Formula  Space group  System  Theory  Result
Na2Cu2CrTe4  C2/m  -  PET-OMat-S (machine-learned potential)  E_form -0.41 eV/atom
Ba2LaTaO6  R-3  at 6 GPa  rev-vdW-DF2  electron band mass 0.85 mₑ
Zr4N  Pm-3m  -  PBEsol  E_form -0.82 eV/atom
TaHf2S3Se3  Cm  -  r2SCAN+rVV10  cell volume per atom 22.7 Å3/atom
tricalcium silicate  I4/mcm  -  TASK  calculated VBM–CBM gap 5.81 eV
GaAlS3  Cmc21  -  PET-OMAD-S+D3(BJ) (machine-learned potential)  lowest ω_opt(Γ) (< 0 if imaginary) 67.48 1/cm
zinc hexafluorozirconate  P-31c  -  HSE06  calculated direct band gap 8.353 eV
FeCoPd4Ni5  Cm  +3% biaxial strain in the (001) plane  PBEsol  longest center-to-vertex distance in the Co coordination polyhedron 2.720 Å; perpendicular strain ε_⊥ along the (001) normal -2.861 %
AgCu2Bi4  R-3m  -  rev-vdW-DF2  density of states N(E) averaged over approximately E_F ± 0.2 eV 0.459 states/eV per atom
Cu5Sn  R32  -  PET-MAD-S 1.6 (machine-learned potential)  cell volume per atom 13.2 Å3/atom
Ba2Mg4CoPt  Pm  -  r2SCAN  density of states N(E) averaged over approximately E_F ± 0.4 eV 0.578 states/eV per atom; spin polarisation of the electronic states near the Fermi level -6.81 %; highest spin magnetic moment among all atomic sites 1.811 Bohr magnetons
fluorine  I4/m  -  PBEsol+D3(BJ)  calculated VBM–CBM gap 2.42 eV